Computed values

TiCpCl3 adsorbed on Si-terminated C54-TiSi2(111) precovered with 5.1 I per nm² (1.36 nm² of surface per periodic cell) was studied in rev-vdW-DF2, where its longest Ti–C bond in the adsorbed species equals 2.37 angstrom, its intramolecular C–C bond length of the adsorbed species equals 1.42 angstrom and its d_Ti–Cl of the adsorbed species equals 2.23 angstrom.